IrSi₃P₃ in Cm
functional: r2SCAN+rVV10
volume per atom: 17 Å^3/atom

antiperovskite Rb₃AuO
functional: r²SCAN
total magnetic moment per atom: 0.0 Bohr magnetons per atom